Simulation summary

GGA-PBEsol predicts that Ti4TaPd3 [#123] has a ΔEf of -0.41 eV/atom.